DFT results

With r2SCAN, we obtain for Cu2 Ir1 Zr3 [No. 65] a Zr–Cu nearest-neighbor distance of 2.76 Å and a Zr–Ir nearest-neighbor distance of 2.80 Å.

Calculations on Ru1 Zr3 [No. 71] with r2SCAN yield a Zr–Ru nearest-neighbor distance of 2.74 Å.

Calculations on In1 Pd2 Sb1 Ti2 [No. 122] with r2SCAN yield a Pd–Sb nearest-neighbor distance of 2.65 Å, a Ti–Pd nearest-neighbor distance of 2.66 Å and a Pd–In nearest-neighbor distance of 2.70 Å.

Calculations on Ag1 Pd14 Rh1 [No. 38] with r2SCAN yield a minimum Pd–Pd interatomic distance of 2.74 Å, a Rh–Pd nearest-neighbor distance of 2.75 Å and a Pd–Ag nearest-neighbor distance of 2.76 Å.

Calculations on Ga1 Mn1 Nb1 Ru1 [No. 216] with r2SCAN yield a Mn–Ga nearest-neighbor distance of 2.68 Å, a Nb–Mn nearest-neighbor distance of 2.68 Å and a Nb–Ru nearest-neighbor distance of 2.68 Å.

With r2SCAN+rVV10, we obtain for Au1 P2 Sn4 [No. 12] a Sn–P nearest-neighbor distance of 2.58 Å and an Au–Sn nearest-neighbor distance of 2.67 Å.

With r2SCAN, we obtain for BaRhGa6 [P4/mmm] a minimum Ga–Ga interatomic distance of 2.57 Å, a Rh–Ga nearest-neighbor distance of 2.57 Å and a Ba–Ga nearest-neighbor distance of 3.36 Å.

With r2SCAN+rVV10, we obtain for C<sub>13</sub>H<sub>11</sub>ClN<sub>2</sub>OPt [No. 2] a H–C nearest-neighbor distance of 1.08 Å, a N–C nearest-neighbor distance of 1.30 Å, a C–O nearest-neighbor distance of 1.33 Å, a minimum C–C interatomic distance of 1.38 Å, a N–Pt nearest-neighbor distance of 1.94 Å and a Pt–Cl nearest-neighbor distance of 2.31 Å.